Computed values

initially bare Al(100), after adsorbing 3.1 Cl per nm² (1.27 nm² cell) was studied in r2SCAN+rVV10 (remark: a rebuilt layer, which a real surface needn't reach), where its mean Cl-Al bond length for added Cl bonded to 2 Al equals 2.350 angstrom.